First-principles data

We ran PBEsol on Li2PdO2 (Immm) (-0.75% uniaxial strain along [010]) and found that its largest O–ligand distance in the first coordination shell is 2.042 Å and its avg. transverse strain ε_T is 0.139 %.
We ran r2SCAN on cristobalite-type BPO4 (I-4) (remark: doubtful) and found that its largest O–ligand distance in the first coordination shell is 1.527 Å.